crystal	case	functional	remark	result
polar orthorhombic (Pca21) Hf$_{0.5}$Zr$_{0.5}$O$_2$ with Ca on 3.12% of the cation sites and compensating vacancies on 1.56% of the O sites	in-plane lattice fixed to the polar phase's (001) plane at -1% biaxial strain, most stable orientation of this phase, one Zr$_{16}$Hf$_{15}$CaO$_{63}$ special quasirandom structure	r2SCAN+rVV10	-	volume per cation site 33.23 Å³; mean in-plane stress (positive if tensile) -4.7 GPa
N$_2$O on Si(111) terminated by one CH$_3$ group per surface Si atom	coverage 0.87 per nm², reacted: CH3N2O (with CH3 from the surface, on Si)	rev-vdW-DF2//r2SCAN+rVV10	not checked against measurements; other products may be lower	reactive adsorption energy from the gas (negative if exothermic) -0.41 eV
vacuum-separated ZrO$_2$ (011) slab containing 8 cation planes and constructed from the non-centrosymmetric orthorhombic structure (space group Pca2_1)	38 Å² surface cell with 1 × (3 O removed, 2 N substituted in) on each side, polar along [001]	r2SCAN+rVV10	not checked against measurements; it may have no barrier to the lower form; only metastable	change from the bulk in the spacing between cation layers 7 and 8 (counted from the polarization's positive face) -7.7 %
Ge + Mo system (two neutral atoms in free space)	CM-frame energies, classical scattering off the repulsive wall of the lowest electronic state found	scalar-relativistic PBE0	not checked against measurements	momentum-transfer cross section (at 100 eV) 4.38 Å²; momentum-transfer cross section (at 300 eV) 2.71 Å²; momentum-transfer cross section (at 1000 eV) 1.46 Å²; momentum-transfer cross section (at 3000 eV) 0.790 Å²